DFT results

| crystal | space group | functional | remark | E_form [eV atom⁻¹] | experimental value |
|---|---|---|---|---|---|
| tetragonal TiO2 | I4/mmm, #139 | r2SCAN+rVV10 | doubtful: it includes the strain energy of another functional's geometry | -3.3 | TiO2 (phase not stated): formation enthalpy = -944 kJ/mol, or -3.261 eV/atom (298 K) |